near-interface W vacancy in the amorphous HfO<sub>2</sub>/monolayer WSe<sub>2</sub> stack, 3.2 Å deep in single-layer WSe<sub>2</sub> (interface 2), Se-coordinated site, CN = 6
functional: HSE06+D3(BJ)
remark: one site in one model; the carrier is trapped on other atoms nearby; a broken-symmetry spin state; this method missed its lab check
vertical level above valence band of monolayer WSe2 (charge -1 to -2): 0.97 eV
relaxation energy after the vertical transition (charge -1 to -2): 0.24 eV
vertical level above valence band of monolayer WSe2 (charge -2 to -1): 0.56 eV
relaxation energy after the vertical transition (charge -2 to -1): 0.17 eV
mass-weighted displacement ΔQ between the charge states (-1/-2): 2.6 amu^½ Å